Computed values

Cr2MoSiO6 (space group P1)
functional: r2SCAN+U
rms displacement along one axis at 298 K (Cr): 0.061 Å
rms displacement along one axis at 298 K (Mo): 0.053 Å
rms displacement along one axis at 298 K (Si): 0.056 Å
rms displacement along one axis at 298 K (O): 0.067 Å

HgGa4P4Se (space group R3m), at 300 kelvin
functional: r2SCAN
lattice thermal conductivity (a): 6.0 W/(m K)
lattice thermal conductivity (b): 6.0 W/(m K)
lattice thermal conductivity (c): 1.3 W/(m K)

BaLaAgS3 (space group Pnma), at 600 kelvin
functional: r2SCAN+rVV10
lattice thermal conductivity (a): 0.67 W/(m K)
lattice thermal conductivity (b): 1.2 W/(m K)
lattice thermal conductivity (c): 0.66 W/(m K)

Zn2PN3 (space group Cmc21)
functional: r2SCAN
band edge's slope at 300 K (conduction edge at a fixed lattice): -0.21 meV/K
band edge's zero point shift (conduction edge at a fixed lattice): -132 meV
band edge's shift at 300 K (conduction edge at a fixed lattice): -165 meV

BaAsF5 (space group Pbcm)
functional: r2SCAN
energy above hull: 0.0 meV/atom
cohesive energy: 4.42 eV/atom
density: 4.30 g/cm³

BaZnMnSe3 (space group Cmcm), at 300 kelvin
functional: r2SCAN+rVV10
cubic forces at classical thermal displacements percent of harmonic: 23
four phonon percent of heat carrying phonons scattering: 14
tunnelling percent of conductivity: 16

Y2RhSbO7 (space group Imma), mobile holes (h⁺)
functional: r2SCAN with spin–orbit coupling
highest power factor over relaxation time (300 K): 5.4 ×10¹⁰ W/(m K² s)
highest power factor over relaxation time (600 K): 13 ×10¹⁰ W/(m K² s)
highest power factor over relaxation time (900 K): 16 ×10¹⁰ W/(m K² s)

GdMoO4 (space group I4_1/amd)
functional: r2SCAN+U
volume: 15 Å³/atom